Simulation summary

PbZn3S4 in P-43m, No. 215
functional: HISS+SOC
theoretical band gap: 1.81 eV

LiAg2In3O6 in C2/m, No. 12
functional: HSE06 hybrid DFT
theoretical band gap: 2.01 eV

HfPd2Al in I4/mmm
functional: HSE06 hybrid DFT
theoretical band gap: 0.00 eV
experiment: HfPd2Al (L2_1, Fm-3m): band gap = 0 eV (a metal, no gap)

Mg2GeZnO4 in Pmm2, No. 25
functional: SCAN0
theoretical band gap: 3.26 eV